Calculated properties

According to r2SCAN+rVV10, PbFCl-type LaSF has a formation energy of -3.50 eV/atom.
According to r2SCAN+rVV10, the (1 0 0) facet of BaCS$_3$ (Pna2$_1$, No. 33) has an ionization potential of 4.75 eV.